{"formula": "Bi2Pb2RbCs", "sg": "Imm2, #44", "xc": "DFT (PBEsol)", "formation energy from the elements [eV/atom]": -0.29}
{"formula": "Al3CuMg3Ge2", "sg": "P-62m, #189", "xc": "DFT (r2SCAN)", "formation energy from the elements [eV/atom]": -0.19}